First-principles data

[r²SCAN+U+rVV10] MnAs2O6 (space group P-31m, no. 162): volume = 10.4 Å³ per atom
[HSE06] ScGaAl2O6 (space group R3, no. 146): computed least direct gap = 6.57 eV
[PBE] La3Y3ScPd3 (space group P63mc): magnetic moment = 0.07 μB per atom
[PBE] TiS2 (space group Pbcn): magnetic moment = 0.00 μB per atom
[r²SCAN+U] CoMnF8 (space group Imm2, no. 44): largest atomic moment = 2.37 μB, magnetisation = 0.42 T, lead of parallel spins over the best other order = 5 meV per magnetic atom
[r2SCAN] DyScS3 (space group R32, no. 155): volume = 23.2 Å³ per atom
[r2SCAN] FeNi3H (space group Pm-3m, no. 221): largest atomic moment = 3.38 μB, magnetisation = 1.25 T, size of the spin polarisation at Fermi level = 44 %, lead of parallel spins over the best other order = 26 meV per magnetic atom
[r2SCAN] La5RhTe4 (space group R-3m): magnetic moment = 0.00 μB per atom
[r²SCAN+U] potassium ferrite (KFeO2) (space group I-42d, no. 122): magnetic moment = 0.00 μB per atom
[r2SCAN] Mn5PtSn2 (space group Amm2, no. 38): largest atomic moment = 3.92 μB, magnetisation = 0.00 T, size of the spin polarisation at Fermi level = 0.0 %, lead of parallel spins over the best other order = -75 meV per magnetic atom
[r2SCAN] Na2AgBiO4 (space group P2/c, no. 13): volume = 13.5 Å³ per atom
[PBE] cubic pyrochlore silver antimonate: density = 6.50 g/cm³, energy above competing phases = 7 meV/atom, cohesive energy = 3.86 eV/atom
[HSEsol] K2Zn3Te4 (space group C222, no. 21): magnetic moment = 0.00 μB per atom
[PBEsol+DMFT at 600 K with a fixed double counting] Y2Co9Ni6Cu2 (space group C2/m, no. 12), double counting: fixed, kelvin: 600: magnetic ions' share of the states at the poorer edge of the gap by DMFT, taken as 0 if there is no gap or a wide band sets it = 0.0 %
[r2SCAN] Ti2Ta (space group P6/mmm, no. 191): magnetic moment = 0.00 μB per atom
[r2SCAN] MgFeGaS4 (space group I-4): magnetic moment = 0.00 μB per atom
[r2SCAN] Ba2SeI2 (space group Pnma): volume = 40.8 Å³ per atom
[HSE06] Na2FeIO6 (space group P2_1/c, no. 14): largest atomic moment = 4.05 μB, magnetisation = 0.00 T, lead of parallel spins over the best other order = -35 meV per magnetic atom
[HSE06] Li4SrP2 (space group R-3m, no. 166): computed least direct gap = 2.47 eV
[r²SCAN+rVV10] Cd3GaSb3 (space group P2_1, no. 4): formation energy = -0.04 eV per atom
[r²SCAN+rVV10] SrFe2Se4 (space group Ama2): formation energy = -0.94 eV per atom
[r²SCAN+U] Cr2V3O6 (space group C2/m, no. 12) (remark: the magnetic order is undecided): largest atomic moment = 2.68 μB, magnetisation = 0.00 T, size of the spin polarisation at Fermi level = 0.0 %, lead of parallel spins over the best other order = -202 meV per magnetic atom
[r2SCAN] Li2Ag2Sn (space group R3m, no. 160): volume = 17.5 Å³ per atom
[rev-vdW-DF2] BiIrS3 (space group R-3, no. 148): density = 7.50 g/cm³
[r²SCAN+U] NiTcF6 (space group I4/m, no. 87): lead of parallel spins with both orders on one structure = 1.5 meV per magnetic atom, change of the lead of parallel spins for each 1% more volume = 0.93 meV per magnetic atom, excess volume of parallel spins over the opposed order = 0.46 %, size of the moments with parallel spins over that in the opposed order = 1.01, size of the change in the lead of parallel spins for 1% more volume = 0.93 meV per magnetic atom, size of the change of volume that would bring the two orders level = 1.6 %
[r²SCAN+rVV10] CaCdSb2 (space group P21/m): formation energy = -0.62 eV per atom
[r2SCAN] Y3UOs4 (space group Im-3m, no. 229): magnetic moment = 0.00 μB per atom
[r2SCAN] PdPtAs (space group P-62m): magnetic moment = 0.00 μB per atom
[PBEsol] alpha-lithium aluminate (space group R-3m, no. 166): mean linear thermal expansion at 300 K in the full quasi-harmonic approximation by PBEsol = 13.8 10⁻⁶/K, share of the other modes' expansion at 300 K that stiffening modes cancel, by PBEsol = 0.0 %; vs experimental value: LiAlO2 (phase not stated): linear thermal expansion coefficient = 12.42 10⁻⁶/K (298 to 1273 K)
[r2SCAN] Ca5Ir9Si4 (space group R-3m, no. 166): formation energy = -0.77 eV per atom
[r²SCAN+U] Ba2CoO4 (space group P2_1/c, no. 14): bulk modulus = 65 GPa, shear modulus = 31 GPa, Young's modulus = 81 GPa
[PBEsol] kieserite-type FeSO4·H2O: largest atomic moment = 3.31 μB, magnetisation = 0.00 T, lead of parallel spins over the best other order = -31 meV per magnetic atom